compound  system  theory  remark  +1/-1 trap level above the valence band edge of amorphous ZrO2 [eV]  (+1/-1) charge transition level below the CBM of amorphous ZrO2 [eV]  +1/-1 trap level above the valence band edge of amorphous Al2O3 [eV]  (+1/-1) charge transition level below the CBM of amorphous Al2O3 [eV]
interstitial H near the interface of amorphous ZrO2 on amorphous Al2O3  1.9 Å into the amorphous ZrO2 from interface 2, bonded to 1 O at charge +1, bonded to 2 Zr at charge -1  hybrid DFT (HSE06)  one site in one model; this method missed its lab check  3.96  1.10  3.57  1.87